Simulation summary

SrCuO6I (P312), (11-20) surface, 10.3 Å film | HSE06 hybrid DFT | ionization potential 7.63 eV
ordered Mg0.4Cd0.6Se0.4Te0.6 (Imm2), (010) facet, 6.7-Å-thick slab | HSE06 hybrid DFT | ionization potential 5.96 eV
BaCaHgBi2 (Cmc21), (110) facet, 9.4-Å-thick slab | HISS+SOC | ionization potential 4.04 eV
Li2UN2 (P-3m1), (11-20) facet, 3.4-Å-thick slab | HSEsol | ionization potential 2.46 eV
PdSnSe4 (C2/m), nanosheet, 1-layer-thick film | r2SCAN meta-GGA | ionization potential 5.89 eV
NaTaN2 (I-42d), (110) facet, 15.0-Å-thick slab | DFT-LDA | ionization potential 4.17 eV
ZrTeS4 (P2/m), nanosheet, 3-layer-thick film | rVV10 | ionization potential 6.22 eV
Pb2SnS3 (Imm2), (100) facet, 8.3-Å-thick slab | DFT-LDA | ionization potential 4.67 eV
InPS2Se2 (C2), (100) surface, 14.7 Å film | HSE12s | ionization potential 6.63 eV
Sb2SSeI2 (Pm), nanosheet, 3-layer-thick film | r2SCAN+D3(BJ) (remark: doubtful) | ionization potential 5.50 eV
AsSeCl, neutral Cl vacancy in a sheet, 36-atom cell | WC (remark: doubtful) | ionization potential 5.01 eV
Sc2BiSbO8 (Cmmm), (010) surface, 10.4 Å film | LAK | ionization potential 7.62 eV